[vdW-DF] MoTaN2 (P-3m1, no. 164), (10-10) surface, thickness t = 7.5 Å: WF = 4.2 eV
[PBEsol] EuGe2-type calcium disilicide (P-3m1, no. 164), (11-20) surface, thickness t = 3.9 Å: WF = 4.2 eV
[PW91] ordered W0.5Mo0.5 (Cmmm, no. 65), (010) surface, thickness t = 13.5 Å: WF = 4.7 eV
[PBEsol] Mg4AlSb (R-3m), (11-20) surface, 7.0 Å film: WF = 3.9 eV
[LDA] Cu2SrO3 (Cmmm, no. 65), (100) surface, thickness t = 7.8 Å (remark: doubtful): WF = 4.5 eV
[PBE] InBi2SbTe3Se3, neutral indium-on-tellurium antisite defect (next to 2 Bi, 2 In and 2 Sb) in a sheet, periodic cell with 20 atoms (remark: doubtful): WF = 4.8 eV
[PBEsol] PtTe (P63/mmc), (10-10) surface, 18.3 Å film: WF = 4.7 eV
[LDA] cobalt(II) selenide (CoSe) (P6_3/mmc, no. 194), (10-10) surface, thickness t = 12.3 Å: WF = 5.1 eV
[PBE] ordered In0.5Al0.5Bi (R-3m, no. 166), (11-20) surface, thickness t = 8.5 Å: WF = 4.2 eV
[PBE] ZnNiNb3 (I4mm, no. 107), (110) surface, thickness t = 9.3 Å: WF = 4.5 eV
[LDA] C49 zirconium disilicide, (001) surface, thickness t = 7.4 Å: WF = 4.5 eV; vs lab value: ZrSi2 (Cmcm): work function = 3.95 eV
[PBE] vanadium disilicide (VSi2), (0001)-cut slab, thickness ≈ 11 Å (remark: doubtful): WF = 4.1 eV